Simulation summary

S1 Se1 Zn2 (space group #156), lithium dopant on a zinc site (Li_Zn) (next to 3 S and 1 Se), with 25% lithium by PBEsol -> calculated widest gap near the Fermi level 1.604 eV, calculated gap between filled and empty levels 0.000 eV
(11-20)-oriented Pb2 S2 Se1 Sn1 surface (space group #156), 8.5 Å thick film by MACE-MPA-0 (machine-learned potential) -> surface energy 0.16 J/m²
α-silicon nitride, aluminum dopant on a silicon site (Al_Si) (site 2 of 2), 1 out of 12 by PBEsol+D3(BJ) (remark: doubtful: it includes the strain energy of another functional's geometry) -> substitution energy 1.77 eV
CdZn4S4Te (space group R3m) by Stillinger-Weber (force field) -> volume 22.6 Å³ per atom
Al5 Mo1 (space group #182), neutral aluminum vacancy (V_Al) (site 2 of 3), Al-rich limit, 48-atom supercell by revTPSS (remark: doubtful: it includes the strain energy of another functional's geometry) -> defect formation energy 2.19 eV
C1 N1 Ti2 (space group #166), neutral nitrogen vacancy (V_N), periodic cell with 28 atoms by r2SCAN -> mean outward shift of the defect site's first shell of neighbours 0.082 Å, largest shift of a host atom 0.086 Å
MgZn2Te3 (space group Imm2), neutral Mg vacancy, 30-atom cell, from the pure elements by PBEsol (remark: doubtful) -> defect formation energy 3.24 eV
Mn3 Mo3 Pt2 (space group #187) by PBEsol -> lattice constant a 5.437 Å, lattice constant c 4.223 Å
(110)-oriented Ge1 O4 Si1 surface (space group #20), 15.2 Å thick film by revTPSS -> ionization potential 8.31 eV
(100)-oriented O4 Si1 Sn1 surface (space group #113), 4.5 Å thick film by RPBE -> electron affinity 5.14 eV
W4MoS10 (space group Cm), neutral Mo-on-S antisite (site 2 of 10), 30-atom cell by rVV10 -> net spin moment of the cell 2 μB, largest spin moment on one atom 1.502 μB
hcp Pb (space group P63/mmc), (0001) surface, 11.9 Å film by PBE -> mean distance to the nearest neighbour 3.440 Å, distance between the film's outermost nuclei 8.723 Å, shortest distance between two atoms 3.440 Å
Bi1 Sb3 Se2 Te4 (space group #8), isolated sheet, 2 monolayers by HSE06 -> calculated band gap 0.65 eV
(100)-oriented B2 Co1 Fe1 surface (space group #31), 7.5 Å thick film by PBEsol -> net moment 0.28 μB per atom
Pt1 Rh1 Ru2 (space group #25) by PBE -> density of states within about 0.4 eV of the Fermi level 1.268 states/eV per atom
Al3 N2 P1 (space group #156) by revPBE -> density of states within about 0.4 eV of the Fermi level 0.110 states/eV per atom
C2 Pb1 Si1 (space group #115), neutral silicon vacancy (V_Si), 32 atoms per supercell, pure elements as reference by MACE-MPA-0 (machine-learned potential) -> defect formation energy 6.41 eV
(010)-oriented Hf1 N3 Ti1 Zr1 surface (space group #44), 9.0 Å thick film by r2SCAN -> calculated band gap 0.00 eV
Hf1 N3 Zr2 (space group #164) by LDA (remark: doubtful: it includes the strain energy of another functional's geometry) -> energy of formation -2.18 eV per atom
M'-YTaO4 (space group P2/c), N substituting for O (4-fold site), 12.5% N by AM05 -> net spin moment of the cell 1 μB, largest spin moment on one atom 0.488 μB
Br1 P1 W1 (space group #160), isolated sheet, 2 monolayers by PBE+D3(BJ) (remark: doubtful) -> work function 5.67 eV
Ga2Al2N3As (space group P3m1) by LAK -> density of states within about 0.4 eV of the Fermi level 0.100 states/eV per atom
(110)-oriented Ag1 Ru3 surface (space group #123), 7.6 Å thick film by PW91 (remark: doubtful: it includes the strain energy of another functional's geometry) -> surface energy 2.01 J/m²
Bi2 Ge1 Se4 (space group #160) by PET-OMat-S (machine-learned potential) (remark: doubtful: it includes the strain energy of another functional's geometry) -> energy of formation -0.30 eV per atom